Simulation summary

Crystal	Space group	Case	Theory	Result
NbW<sub>2</sub>MoSe<sub>8</sub>	Cm, No. 8	point defect Nb<sub>W</sub><sup>0</sup> (site 2 of 2), 24 atoms/cell	optB88-vdW	density of states within about 0.4 eV of the Fermi level 0.462 states/eV per atom
Sc<sub>4</sub>Pt<sub>2</sub>AgCu	R-3m, No. 166	-	r2SCAN meta-GGA	density of states within about 0.4 eV of the Fermi level 0.631 states/eV per atom
ZnCd5Se3TeS2	Pm	-	DFT (PBEsol)	mean distance from Te to its 4 nearest neighbours 2.748 Å; mean distance from S to its 4 nearest neighbours 2.519 Å
Cu3Ga3Se2Te4	Cc	neutral Te vacancy (site 4 of 4), 24-atom cell, from the pure elements	r2SCAN+rVV10	formation energy 2.5 eV